{"compound": "HfZr₃O₈", "space_group": "Amm2, no. 38", "system": "uniaxial [100] strain of +1.5%", "method": "DFT (PBEsol)", "average volume per atom [Å3/atom]": 11.1}